Relaxed structures from a DFT study of these cases:
- tetrakis(dimethylamido)hafnium adsorbed on a full inhibitor layer of (dimethylamino)trimethylsilane (bound by SiMe3(NMe2) → SiC3H9* + C2H6N*; 1.1 per nm²) on Mo(110), with half a layer of O in threefold hollows (2×1)
- the reaction Hf(NMe2)4 → HfC6H18N3* + C2H6N* (Hf(NMe2)4 = tetrakis(dimethylamido)hafnium) at a full inhibitor layer of (dimethylamino)trimethylsilane (bound by SiMe3(NMe2) → SiC3H9* + C2H6N*; 1.1 per nm²) on Mo(110), with half a layer of O in threefold hollows (2×1)
- the reaction Hf(NMe2)4 → C8H23HfN4* + H* (by C-H scission, on the surface's metal atoms; Hf(NMe2)4 = tetrakis(dimethylamido)hafnium) at a full inhibitor layer of (dimethylamino)trimethylsilane (bound by SiMe3(NMe2) → SiC3H9* + C2H6N*; 1.1 per nm²) on Mo(110), with half a layer of O in threefold hollows (2×1)
- the reaction O-[C3H9Si]* + Hf(NMe2)4 → O-Hf(NMe2)3* + [C3H9Si]NMe2 (Hf(NMe2)4 = tetrakis(dimethylamido)hafnium) at a full inhibitor layer of (dimethylamino)trimethylsilane (bound by SiMe3(NMe2) → SiC3H9* + C2H6N*; 1.1 per nm²) on Mo(110), with half a layer of O in threefold hollows (2×1)
- tetrakis(dimethylamido)hafnium adsorbed on a full inhibitor layer of (dimethylamino)trimethylsilane (bound by SiMe3(NMe2) → SiC3H9* + C2H6N*; 1.1 per nm²), less one molecule per cell, on Mo(110), with half a layer of O in threefold hollows (2×1)

They can include metastable forms and reference structures, such as a clean host or a free molecule. Learned potentials proposed many of the starting structures, and made any amorphous part.

A slab (C10H30Mo104N2O13Si2), relaxed in r2SCAN+rVV10 with the first 52 atoms held:
161
Lattice="13.7045 0 0 -5.4097 13.2607 0 0 0 25" pbc="T T F"
Mo 2.164 0.51 6
Mo 9.016 0.51 6
Mo -0.361 1.53 6
Mo 6.492 1.53 6
Mo 3.967 2.55 6
Mo 10.819 2.55 6
Mo 1.443 3.57 6
Mo 8.295 3.57 6
Mo -1.082 4.59 6
Mo 5.77 4.59 6
Mo 3.246 5.61 6
Mo 10.098 5.61 6
Mo 0.721 6.63 6
Mo 7.573 6.63 6
Mo -1.803 7.65 6
Mo 5.049 7.65 6
Mo 2.525 8.671 6
Mo 9.377 8.671 6
Mo 0 9.691 6
Mo 6.852 9.691 6
Mo -2.525 10.711 6
Mo 4.328 10.711 6
Mo 1.803 11.731 6
Mo 8.655 11.731 6
Mo -0.721 12.751 6
Mo 6.131 12.751 6
Mo 0 0 8.223
Mo 6.852 0 8.223
Mo 4.328 1.02 8.223
Mo 11.18 1.02 8.223
Mo 1.803 2.04 8.223
Mo 8.655 2.04 8.223
Mo -0.721 3.06 8.223
Mo 6.131 3.06 8.223
Mo 3.606 4.08 8.223
Mo 10.459 4.08 8.223
Mo 1.082 5.1 8.223
Mo 7.934 5.1 8.223
Mo -1.443 6.12 8.223
Mo 5.41 6.12 8.223
Mo 2.885 7.14 8.223
Mo 9.737 7.14 8.223
Mo 0.361 8.161 8.223
Mo 7.213 8.161 8.223
Mo -2.164 9.181 8.223
Mo 4.688 9.181 8.223
Mo 2.164 10.201 8.223
Mo 9.016 10.201 8.223
Mo -0.361 11.221 8.223
Mo 6.492 11.221 8.223
Mo -2.885 12.241 8.223
Mo 3.967 12.241 8.223
Mo 2.191 0.506 10.409
Mo -0.33 1.544 10.423
Mo 3.978 2.574 10.445
Mo 5.798 4.588 10.409
Mo 3.25 5.615 10.449
Mo 0.735 6.633 10.392
Mo -1.772 7.652 10.422
Mo 4.352 10.695 10.435
Mo 1.825 11.73 10.444
Mo 9.028 0.509 10.479
Mo 6.526 1.538 10.486
Mo 10.827 2.562 10.463
Mo 1.448 3.559 10.457
Mo 8.332 3.57 10.464
Mo -1.08 4.589 10.483
Mo 10.114 5.625 10.461
Mo 7.577 6.62 10.495
Mo 5.091 7.636 10.472
Mo 2.538 8.675 10.481
Mo 9.374 8.682 10.458
Mo 0.006 9.69 10.46
Mo 6.875 9.688 10.453
Mo -2.52 10.706 10.506
Mo 8.668 11.748 10.453
Mo -0.714 12.764 10.472
Mo 6.14 12.752 10.475
Mo 3.723 4.098 12.536
Mo 0.204 0.018 12.596
Mo 11.322 1.033 12.604
Mo 1.844 2.03 12.649
Mo 6.137 3.061 12.646
Mo 1.188 5.162 12.646
Mo -1.275 6.124 12.62
Mo 2.829 7.143 12.581
Mo 9.905 7.131 12.573
Mo 2.184 10.252 12.577
Mo 6.515 11.263 12.64
Mo 6.893 0.03 12.661
Mo 4.306 0.997 12.654
Mo -0.707 3.059 12.684
Mo 7.875 5.131 12.664
Mo 5.371 6.108 12.674
Mo 0.364 8.163 12.654
Mo -2.163 9.181 12.672
Mo 4.799 9.211 12.674
Mo -0.165 11.255 12.676
Mo -2.828 12.246 12.669
Mo 3.957 12.242 12.692
Mo 8.801 2.068 12.757
Mo 10.426 4.058 12.79
Mo 7.261 8.225 12.781
Mo 8.979 10.162 12.783
O 5.932 1.445 13.81
O 1.108 3.506 13.794
O -1.56 4.523 13.833
O 9.504 5.594 13.801
O 4.39 7.528 13.796
O -0.469 9.546 13.84
O 8.101 11.756 13.824
O 5.6 12.672 13.794
O 8.43 0.372 13.905
O 6.948 6.511 13.871
O -3.06 10.581 13.851
O 3.614 10.453 14.13
O -1.359 12.655 14.138
N 9.699 2.909 14.518
N 8.24 9.027 14.517
H 11.572 1.883 14.705
H 10.097 7.975 14.71
H 7.905 3.963 14.992
H 6.499 10.142 15.033
C 10.712 2.221 15.314
C 9.211 8.264 15.3
C 8.717 3.422 15.483
C 7.349 9.647 15.506
H 2.158 1.488 15.625
H 1.184 11.518 15.6
H -4.12 13.199 15.615
H 8.76 7.35 15.701
H 10.296 1.345 15.819
H 0.98 9.781 15.82
Si 3.38 10.399 15.814
Si -1.662 12.822 15.809
C 2.139 0.477 16.043
H 8.274 2.585 16.037
H 11.149 2.906 16.051
H 3.19 7.964 16.144
H 9.606 8.876 16.119
H -1.199 10.393 16.07
H 7.893 10.397 16.094
C 1.568 10.645 16.133
H 9.198 4.11 16.188
H 4.877 8.43 16.241
H 6.96 8.877 16.181
H 3.919 12.741 16.192
H 6.118 0.238 16.292
H 5.032 1.616 16.264
H 5.4 11.796 16.324
C 3.868 8.742 16.499
H -2.856 10.798 16.496
C 5.118 0.571 16.567
C -1.821 11.133 16.573
C 4.336 11.803 16.565
H 1.955 0.577 17.12
H 1.393 10.806 17.202
H 3.789 8.79 17.59
H -1.541 11.165 17.63
H 5.03 0.519 17.657
H 4.223 11.783 17.653

A slab (C13H39HfMo104N5O13Si), relaxed in r2SCAN+rVV10 with the first 52 atoms held:
176
Lattice="13.7045 0 0 -5.4097 13.2607 0 0 0 25" pbc="T T F"
Mo 2.164 0.51 6
Mo 9.016 0.51 6
Mo -0.361 1.53 6
Mo 6.492 1.53 6
Mo 3.967 2.55 6
Mo 10.819 2.55 6
Mo 1.443 3.57 6
Mo 8.295 3.57 6
Mo -1.082 4.59 6
Mo 5.77 4.59 6
Mo 3.246 5.61 6
Mo 10.098 5.61 6
Mo 0.721 6.63 6
Mo 7.573 6.63 6
Mo -1.803 7.65 6
Mo 5.049 7.65 6
Mo 2.525 8.671 6
Mo 9.377 8.671 6
Mo 0 9.691 6
Mo 6.852 9.691 6
Mo -2.525 10.711 6
Mo 4.328 10.711 6
Mo 1.803 11.731 6
Mo 8.655 11.731 6
Mo -0.721 12.751 6
Mo 6.131 12.751 6
Mo 0 0 8.223
Mo 6.852 0 8.223
Mo 4.328 1.02 8.223
Mo 11.18 1.02 8.223
Mo 1.803 2.04 8.223
Mo 8.655 2.04 8.223
Mo -0.721 3.06 8.223
Mo 6.131 3.06 8.223
Mo 3.606 4.08 8.223
Mo 10.459 4.08 8.223
Mo 1.082 5.1 8.223
Mo 7.934 5.1 8.223
Mo -1.443 6.12 8.223
Mo 5.41 6.12 8.223
Mo 2.885 7.14 8.223
Mo 9.737 7.14 8.223
Mo 0.361 8.161 8.223
Mo 7.213 8.161 8.223
Mo -2.164 9.181 8.223
Mo 4.688 9.181 8.223
Mo 2.164 10.201 8.223
Mo 9.016 10.201 8.223
Mo -0.361 11.221 8.223
Mo 6.492 11.221 8.223
Mo -2.885 12.241 8.223
Mo 3.967 12.241 8.223
Mo 2.199 0.515 10.438
Mo -0.343 1.548 10.419
Mo 10.838 2.557 10.421
Mo 8.292 3.551 10.449
Mo 5.795 4.576 10.444
Mo 3.274 5.604 10.424
Mo 0.75 6.634 10.428
Mo -1.769 7.649 10.412
Mo 6.886 9.7 10.44
Mo 4.356 10.712 10.41
Mo 1.833 11.724 10.414
Mo 9.027 0.506 10.474
Mo 6.482 1.516 10.51
Mo 3.996 2.547 10.495
Mo 1.455 3.571 10.482
Mo -1.067 4.592 10.478
Mo 10.106 5.608 10.47
Mo 7.58 6.617 10.479
Mo 5.08 7.648 10.479
Mo 2.539 8.663 10.485
Mo 9.376 8.679 10.453
Mo 0.018 9.686 10.472
Mo -2.529 10.706 10.495
Mo 8.684 11.751 10.469
Mo -0.725 12.748 10.459
Mo 6.136 12.761 10.477
Mo 0.16 0.047 12.592
Mo 11.284 1.068 12.633
Mo 8.792 2.07 12.608
Mo 3.776 4.112 12.603
Mo 1.221 5.144 12.641
Mo -1.293 6.146 12.628
Mo 9.901 7.153 12.583
Mo 4.815 9.218 12.613
Mo 2.332 10.224 12.594
Mo -0.197 11.216 12.591
Mo 6.814 0.016 12.662
Mo 1.776 2.078 12.678
Mo -0.764 3.073 12.684
Mo 10.42 4.079 12.678
Mo 7.889 5.132 12.666
Mo 5.384 6.161 12.676
Mo 2.857 7.165 12.674
Mo 0.341 8.14 12.691
Mo 7.318 8.241 12.742
Mo -2.197 9.2 12.656
Mo 6.463 11.278 12.656
Mo 3.916 12.242 12.677
Mo 4.278 0.943 12.755
Mo 8.969 10.195 12.78
Mo -2.803 12.298 12.766
Mo 6.208 3.203 12.874
O 8.445 0.436 13.803
O 0.881 3.531 13.809
O -1.632 4.545 13.808
O 9.529 5.519 13.793
O 7.014 6.547 13.838
O 4.491 7.61 13.823
O -0.559 9.579 13.777
O 8.078 11.778 13.822
O 5.559 12.717 13.804
O -3.066 10.577 13.877
O 5.915 1.325 13.962
O 3.373 2.513 13.953
O 1.91 8.599 14.074
N 8.209 9.051 14.514
H 10.055 7.982 14.704
N -1.873 13.1 14.711
H -0.076 11.971 14.899
H 6.481 10.203 15.003
H 1.717 0.855 15.199
N 6.137 3.584 15.186
C 9.18 8.298 15.301
H -1.579 11.081 15.303
H 7.876 2.364 15.366
H 4.694 5.122 15.389
C -1.074 12.046 15.363
H 8.172 4.109 15.515
C 7.253 9.6 15.484
C 2.347 0.046 15.573
Hf 4.66 2.012 15.632
H 6.373 5.664 15.57
H -3.673 12.397 15.618
H 8.728 7.399 15.735
H 2.803 11.014 15.747
H 1.62 2.966 15.823
C 7.472 3.3 15.755
C 5.678 4.851 15.781
H 2.368 6.182 15.822
Si 2.05 8.639 15.768
H 4.175 9.902 15.798
H 7.273 0.375 15.885
H 6.756 8.781 16.019
H 9.599 8.926 16.097
H 3.871 7.027 16.202
H -0.319 8.063 16.202
C 3.164 10.074 16.177
H 7.769 10.241 16.209
H -0.082 9.805 16.31
C 2.792 7.039 16.355
H -0.898 12.29 16.412
C 0.371 8.842 16.539
H 2.652 0.29 16.603
C 1.983 3.219 16.815
H 7.411 3.21 16.848
C 6.871 0.218 16.886
H 5.594 4.752 16.868
N 3.406 2.964 16.951
H 1.75 4.281 16.979
H 1.317 12.395 17.022
N 5.625 0.937 17.1
H 3.23 10.21 17.261
H 2.584 6.902 17.42
H 7.638 0.528 17.611
H 1.407 2.647 17.56
H 0.473 8.754 17.625
C 3.868 3.507 18.215
H 3.742 4.599 18.245
C 5.095 0.567 18.399
H 4.922 3.281 18.389
H -0.424 12.733 18.485
H 4.118 1.014 18.572
H 3.295 3.096 19.061
H 5.768 0.876 19.212

A slab (C13H39HfMo104N5O13Si), relaxed in r2SCAN+rVV10 with the first 52 atoms held:
176
Lattice="13.7045 0 0 -5.4097 13.2607 0 0 0 25" pbc="T T F"
Mo 2.164 0.51 6
Mo 9.016 0.51 6
Mo -0.361 1.53 6
Mo 6.492 1.53 6
Mo 3.967 2.55 6
Mo 10.819 2.55 6
Mo 1.443 3.57 6
Mo 8.295 3.57 6
Mo -1.082 4.59 6
Mo 5.77 4.59 6
Mo 3.246 5.61 6
Mo 10.098 5.61 6
Mo 0.721 6.63 6
Mo 7.573 6.63 6
Mo -1.803 7.65 6
Mo 5.049 7.65 6
Mo 2.525 8.671 6
Mo 9.377 8.671 6
Mo 0 9.691 6
Mo 6.852 9.691 6
Mo -2.525 10.711 6
Mo 4.328 10.711 6
Mo 1.803 11.731 6
Mo 8.655 11.731 6
Mo -0.721 12.751 6
Mo 6.131 12.751 6
Mo 0 0 8.223
Mo 6.852 0 8.223
Mo 4.328 1.02 8.223
Mo 11.18 1.02 8.223
Mo 1.803 2.04 8.223
Mo 8.655 2.04 8.223
Mo -0.721 3.06 8.223
Mo 6.131 3.06 8.223
Mo 3.606 4.08 8.223
Mo 10.459 4.08 8.223
Mo 1.082 5.1 8.223
Mo 7.934 5.1 8.223
Mo -1.443 6.12 8.223
Mo 5.41 6.12 8.223
Mo 2.885 7.14 8.223
Mo 9.737 7.14 8.223
Mo 0.361 8.161 8.223
Mo 7.213 8.161 8.223
Mo -2.164 9.181 8.223
Mo 4.688 9.181 8.223
Mo 2.164 10.201 8.223
Mo 9.016 10.201 8.223
Mo -0.361 11.221 8.223
Mo 6.492 11.221 8.223
Mo -2.885 12.241 8.223
Mo 3.967 12.241 8.223
Mo 2.198 0.516 10.44
Mo -0.341 1.55 10.424
Mo 10.838 2.558 10.425
Mo 8.293 3.551 10.447
Mo 5.798 4.574 10.444
Mo 3.27 5.609 10.413
Mo 0.748 6.636 10.426
Mo -1.771 7.65 10.412
Mo 6.888 9.701 10.444
Mo 4.355 10.713 10.415
Mo 1.835 11.72 10.417
Mo 9.029 0.507 10.474
Mo 6.486 1.514 10.502
Mo 3.998 2.548 10.496
Mo 1.456 3.573 10.486
Mo -1.066 4.592 10.479
Mo 10.106 5.608 10.47
Mo 7.583 6.615 10.479
Mo 5.082 7.649 10.473
Mo 2.538 8.667 10.485
Mo 9.376 8.68 10.454
Mo 0.019 9.686 10.476
Mo -2.528 10.708 10.494
Mo 8.687 11.754 10.471
Mo -0.723 12.747 10.452
Mo 6.136 12.762 10.478
Mo 0.155 0.055 12.589
Mo 11.289 1.067 12.634
Mo 8.777 2.073 12.61
Mo 3.754 4.131 12.586
Mo 1.217 5.147 12.644
Mo -1.293 6.147 12.623
Mo 9.896 7.154 12.584
Mo 4.812 9.217 12.614
Mo 2.34 10.21 12.61
Mo -0.203 11.215 12.588
Mo 6.818 0.005 12.654
Mo 4.279 0.955 12.732
Mo 1.783 2.086 12.689
Mo -0.759 3.076 12.69
Mo 10.419 4.078 12.679
Mo 7.884 5.125 12.671
Mo 5.389 6.165 12.657
Mo 2.855 7.17 12.662
Mo 0.338 8.148 12.691
Mo 7.323 8.232 12.748
Mo -2.195 9.202 12.658
Mo 6.464 11.279 12.654
Mo 3.914 12.237 12.685
Mo 8.972 10.198 12.782
Mo -2.785 12.303 12.763
Mo 6.2 3.208 12.865
O 8.448 0.444 13.796
O 0.886 3.532 13.822
O -1.635 4.55 13.809
O 9.53 5.523 13.791
O 4.487 7.592 13.804
O -0.562 9.591 13.79
O 8.071 11.779 13.818
O 5.559 12.718 13.804
O 3.422 2.539 13.927
O 7.003 6.537 13.852
O -3.058 10.586 13.875
O 5.916 1.298 13.954
O 1.905 8.58 14.093
N 8.21 9.053 14.515
H 10.058 7.99 14.708
N -1.908 13.164 14.794
H 6.459 10.175 15
H -0.16 11.974 14.966
N 5.889 3.656 15.124
H 4.229 4.99 15.191
H 1.669 0.914 15.258
C 9.182 8.303 15.304
H -3.839 12.399 15.342
H 7.825 4.492 15.441
H -1.661 11.148 15.44
C 2.212 0.006 15.532
H 7.769 2.712 15.46
H 5.802 5.76 15.468
C 7.256 9.608 15.485
C -1.132 12.102 15.463
Hf 4.692 1.856 15.66
C 7.233 3.62 15.744
C 5.215 4.856 15.651
H 1.619 5.93 15.668
H 8.73 7.403 15.735
H 2.397 3.903 15.761
H 0.048 6.72 15.799
Si 1.872 8.399 15.784
H 1.617 13.027 15.769
H 6.788 8.793 16.05
C 1.085 6.754 16.146
H 9.596 8.932 16.103
H 4.088 9.431 16.119
H 4.229 7.676 16.193
H 7.768 10.282 16.182
H 1.22 10.734 16.235
H -0.19 9.667 16.275
C 3.597 8.519 16.471
C 0.861 9.752 16.545
H -0.921 12.361 16.509
H 2.403 0.039 16.61
H 5.063 4.762 16.736
C 7.098 0.189 16.77
H 8.088 0.665 16.841
H 1.278 3.08 16.834
C 2.295 3.496 16.766
H 7.152 3.637 16.838
N 6.037 1.142 17.033
N 3.3 2.486 17.03
H 1.083 6.569 17.224
H 2.36 4.324 17.487
H 1.67 12.626 17.499
H 3.536 8.576 17.562
H 0.953 9.696 17.634
C 3.037 1.869 18.316
H 2.007 1.483 18.358
C 6.224 1.7 18.361
H 3.715 1.035 18.506
H 7.246 2.089 18.477
H 5.531 2.519 18.552
H 6.084 0.94 19.145
H 3.141 2.586 19.144

A slab (C13H39HfMo104N5O13Si), relaxed in r2SCAN+rVV10 with the first 52 atoms held:
176
Lattice="13.7045 0 0 -5.4097 13.2607 0 0 0 25" pbc="T T F"
Mo 2.164 0.51 6
Mo 9.016 0.51 6
Mo -0.361 1.53 6
Mo 6.492 1.53 6
Mo 3.967 2.55 6
Mo 10.819 2.55 6
Mo 1.443 3.57 6
Mo 8.295 3.57 6
Mo -1.082 4.59 6
Mo 5.77 4.59 6
Mo 3.246 5.61 6
Mo 10.098 5.61 6
Mo 0.721 6.63 6
Mo 7.573 6.63 6
Mo -1.803 7.65 6
Mo 5.049 7.65 6
Mo 2.525 8.671 6
Mo 9.377 8.671 6
Mo 0 9.691 6
Mo 6.852 9.691 6
Mo -2.525 10.711 6
Mo 4.328 10.711 6
Mo 1.803 11.731 6
Mo 8.655 11.731 6
Mo -0.721 12.751 6
Mo 6.131 12.751 6
Mo 0 0 8.223
Mo 6.852 0 8.223
Mo 4.328 1.02 8.223
Mo 11.18 1.02 8.223
Mo 1.803 2.04 8.223
Mo 8.655 2.04 8.223
Mo -0.721 3.06 8.223
Mo 6.131 3.06 8.223
Mo 3.606 4.08 8.223
Mo 10.459 4.08 8.223
Mo 1.082 5.1 8.223
Mo 7.934 5.1 8.223
Mo -1.443 6.12 8.223
Mo 5.41 6.12 8.223
Mo 2.885 7.14 8.223
Mo 9.737 7.14 8.223
Mo 0.361 8.161 8.223
Mo 7.213 8.161 8.223
Mo -2.164 9.181 8.223
Mo 4.688 9.181 8.223
Mo 2.164 10.201 8.223
Mo 9.016 10.201 8.223
Mo -0.361 11.221 8.223
Mo 6.492 11.221 8.223
Mo -2.885 12.241 8.223
Mo 3.967 12.241 8.223
Mo -0.323 1.552 10.437
Mo 10.844 2.554 10.428
Mo 8.322 3.567 10.418
Mo 5.766 4.581 10.444
Mo 0.753 6.636 10.441
Mo -1.768 7.649 10.419
Mo 6.889 9.689 10.437
Mo 4.351 10.721 10.393
Mo 1.819 11.738 10.415
Mo -0.703 12.749 10.413
Mo 2.16 0.51 10.461
Mo 9.025 0.517 10.476
Mo 6.498 1.529 10.472
Mo 3.955 2.539 10.511
Mo 1.473 3.579 10.509
Mo -1.058 4.592 10.491
Mo 3.266 5.601 10.451
Mo 10.119 5.602 10.474
Mo 7.576 6.614 10.487
Mo 5.076 7.648 10.47
Mo 2.529 8.67 10.478
Mo 9.378 8.662 10.454
Mo 0.017 9.685 10.478
Mo -2.53 10.703 10.47
Mo 8.665 11.735 10.468
Mo 6.157 12.757 10.471
Mo 11.329 1.057 12.62
Mo 8.774 2.069 12.627
Mo 6.274 3.083 12.596
Mo -1.284 6.151 12.632
Mo 9.896 7.131 12.593
Mo -2.181 9.167 12.649
Mo 4.802 9.238 12.574
Mo 2.335 10.256 12.576
Mo -0.249 11.257 12.61
Mo 6.453 11.261 12.641
Mo -2.736 12.211 12.606
Mo 0.076 0.047 12.717
Mo 6.802 0.009 12.673
Mo 4.293 1.039 12.661
Mo -0.733 3.099 12.691
Mo 10.427 4.071 12.684
Mo 1.274 5.132 12.673
Mo 7.888 5.104 12.67
Mo 5.383 6.163 12.675
Mo 2.853 7.197 12.684
Mo 0.34 8.176 12.719
Mo 3.91 12.255 12.673
Mo 1.752 1.962 12.792
Mo 3.739 4.207 12.83
Mo 7.318 8.196 12.756
Mo 8.943 10.161 12.777
O 8.456 0.463 13.806
O 5.927 1.443 13.797
O -1.639 4.553 13.813
O 9.534 5.502 13.797
O 4.498 7.65 13.786
O -0.567 9.642 13.799
O -3.059 10.561 13.807
O 5.542 12.705 13.801
O 6.981 6.481 13.874
O 8.014 11.671 13.854
O 3.393 2.367 13.972
O 0.874 3.538 14.01
O 1.904 8.769 14.092
N 8.229 8.99 14.52
N 0.957 0.785 14.556
H 10.104 7.975 14.699
H -2.626 12.959 14.767
H 6.452 10.063 15.011
H -0.756 1.949 15.099
N 4.059 4.599 15.21
H 5.531 3.058 15.279
C 9.219 8.255 15.3
H -4.1 12.107 15.343
C -3.608 13.079 15.264
H 6.164 4.713 15.425
C -0.108 1.169 15.504
H 3.02 6.415 15.521
C 7.249 9.493 15.492
H 1.679 11.703 15.522
Hf 2.339 3.344 15.583
H 12.971 0.299 15.738
C 5.339 4.043 15.694
H 4.776 6.527 15.702
H 8.794 7.338 15.721
Si 1.81 9.213 15.734
H 0.058 11.008 15.745
H -0.703 4.322 15.844
H 4.692 1.3 15.878
C 3.905 5.894 15.884
H 6.787 8.651 16.021
H 4.068 10.136 15.952
C 1.107 10.919 16.026
H -0.308 8.065 16.142
H 9.618 8.887 16.103
H 4.138 8.399 16.238
H 7.737 10.15 16.223
H 2.045 0.19 16.258
H 1.026 6.921 16.303
H 0.324 1.534 16.448
C 3.543 9.291 16.412
C 0.71 7.943 16.523
H 5.324 3.948 16.789
C -0.317 4.544 16.836
C 4.258 1.226 16.873
N 1.123 4.357 16.898
N 3.067 2.054 17.018
H 3.814 5.754 16.968
H 4.03 0.165 17.055
H -0.602 5.577 17.078
H 1.188 11.11 17.103
H 3.501 9.484 17.488
H 5.029 1.511 17.603
H -0.825 3.894 17.566
H 0.678 8.068 17.609
C 1.629 4.803 18.186
C 2.437 1.736 18.287
H 2.67 4.501 18.331
H 1.574 5.895 18.286
H 2.212 0.66 18.36
H 1.504 2.281 18.416
H 1.046 4.373 19.013
H 3.097 1.975 19.135

A slab (C13H39HfMo104N5O13Si), relaxed in r2SCAN+rVV10 with the first 52 atoms held:
176
Lattice="13.7045 0 0 -5.4097 13.2607 0 0 0 25" pbc="T T F"
Mo 2.164 0.51 6
Mo 9.016 0.51 6
Mo -0.361 1.53 6
Mo 6.492 1.53 6
Mo 3.967 2.55 6
Mo 10.819 2.55 6
Mo 1.443 3.57 6
Mo 8.295 3.57 6
Mo -1.082 4.59 6
Mo 5.77 4.59 6
Mo 3.246 5.61 6
Mo 10.098 5.61 6
Mo 0.721 6.63 6
Mo 7.573 6.63 6
Mo -1.803 7.65 6
Mo 5.049 7.65 6
Mo 2.525 8.671 6
Mo 9.377 8.671 6
Mo 0 9.691 6
Mo 6.852 9.691 6
Mo -2.525 10.711 6
Mo 4.328 10.711 6
Mo 1.803 11.731 6
Mo 8.655 11.731 6
Mo -0.721 12.751 6
Mo 6.131 12.751 6
Mo 0 0 8.223
Mo 6.852 0 8.223
Mo 4.328 1.02 8.223
Mo 11.18 1.02 8.223
Mo 1.803 2.04 8.223
Mo 8.655 2.04 8.223
Mo -0.721 3.06 8.223
Mo 6.131 3.06 8.223
Mo 3.606 4.08 8.223
Mo 10.459 4.08 8.223
Mo 1.082 5.1 8.223
Mo 7.934 5.1 8.223
Mo -1.443 6.12 8.223
Mo 5.41 6.12 8.223
Mo 2.885 7.14 8.223
Mo 9.737 7.14 8.223
Mo 0.361 8.161 8.223
Mo 7.213 8.161 8.223
Mo -2.164 9.181 8.223
Mo 4.688 9.181 8.223
Mo 2.164 10.201 8.223
Mo 9.016 10.201 8.223
Mo -0.361 11.221 8.223
Mo 6.492 11.221 8.223
Mo -2.885 12.241 8.223
Mo 3.967 12.241 8.223
Mo 2.196 0.515 10.438
Mo -0.34 1.551 10.422
Mo 10.838 2.557 10.424
Mo 8.292 3.55 10.446
Mo 5.795 4.575 10.448
Mo 3.27 5.609 10.418
Mo 0.748 6.635 10.432
Mo -1.77 7.649 10.413
Mo 6.888 9.699 10.443
Mo 4.358 10.712 10.409
Mo 1.835 11.722 10.408
Mo -0.724 12.747 10.447
Mo 9.029 0.507 10.472
Mo 6.485 1.515 10.5
Mo 3.997 2.547 10.496
Mo 1.456 3.572 10.485
Mo -1.066 4.592 10.481
Mo 10.105 5.608 10.47
Mo 7.58 6.614 10.483
Mo 5.08 7.649 10.48
Mo 2.538 8.665 10.484
Mo 9.376 8.678 10.453
Mo 0.018 9.686 10.472
Mo -2.529 10.706 10.492
Mo 8.687 11.752 10.47
Mo 6.137 12.761 10.476
Mo 6.819 0 12.648
Mo 0.158 0.056 12.587
Mo 11.292 1.066 12.633
Mo 8.779 2.072 12.61
Mo 3.754 4.135 12.593
Mo 1.222 5.146 12.649
Mo -1.294 6.148 12.631
Mo 9.899 7.15 12.583
Mo 4.817 9.22 12.613
Mo 2.336 10.223 12.59
Mo -0.201 11.214 12.578
Mo 4.279 0.948 12.723
Mo 1.785 2.086 12.688
Mo -0.758 3.075 12.69
Mo 10.419 4.077 12.678
Mo 7.879 5.124 12.675
Mo 5.384 6.17 12.672
Mo 2.855 7.17 12.679
Mo 0.339 8.148 12.699
Mo -2.195 9.198 12.656
Mo 6.466 11.278 12.652
Mo 3.92 12.243 12.673
Mo 7.32 8.232 12.751
Mo 8.971 10.194 12.778
Mo -2.787 12.303 12.762
Mo 6.201 3.202 12.87
O 8.448 0.44 13.794
O 0.887 3.529 13.824
O -1.633 4.546 13.809
O 9.529 5.518 13.791
O 4.487 7.611 13.827
O -0.56 9.602 13.781
O 8.075 11.778 13.815
O 5.561 12.715 13.802
O 5.913 1.278 13.947
O 3.428 2.529 13.926
O 7.003 6.536 13.859
O -3.06 10.58 13.869
O 1.909 8.624 14.077
N 8.218 9.051 14.516
H 10.064 7.983 14.702
N -1.914 13.145 14.807
H 6.494 10.208 15.007
H -0.182 11.929 15.002
N 5.935 3.603 15.129
H 4.291 4.941 15.201
H 1.664 0.907 15.252
C 9.19 8.298 15.301
H -3.852 12.392 15.343
H -1.704 11.12 15.439
H 7.794 2.615 15.455
H 7.886 4.395 15.464
H 5.864 5.706 15.489
C 7.268 9.608 15.488
C -1.161 12.066 15.48
C -3.208 13.259 15.534
Hf 4.687 1.829 15.658
C 5.273 4.802 15.664
H 8.738 7.398 15.734
H 3.006 11.009 15.723
H 1.567 12.963 15.716
C 7.275 3.53 15.751
H 2.421 3.95 15.761
Si 2.059 8.701 15.77
H 4.279 9.785 15.782
H 2.051 6.246 15.977
H 6.774 8.792 16.032
H 3.697 6.886 16.094
H 9.61 8.925 16.097
H -0.345 8.329 16.244
C 3.286 10.046 16.158
H 7.789 10.253 16.206
H 0.041 10.045 16.328
C 2.661 7.058 16.381
H -0.973 12.319 16.532
H 2.384 0.034 16.613
C 0.413 9.05 16.558
H 1.271 3.057 16.742
C 2.281 3.494 16.74
H 5.113 4.703 16.747
C 7.001 0.027 16.756
H 7.191 3.531 16.845
H 8.017 0.403 16.944
N 6.006 1.049 17.02
N 3.291 2.489 17.01
H 3.363 10.181 17.241
H 1.444 12.404 17.397
H 2.299 4.289 17.499
H 2.587 7.014 17.471
H 0.532 8.968 17.643
H 1.976 1.498 18.326
C 3.011 1.872 18.293
C 6.202 1.574 18.36
H 3.676 1.029 18.488
H 7.239 1.915 18.494
H 5.544 2.422 18.555
H 6.015 0.811 19.131
H 3.116 2.588 19.122
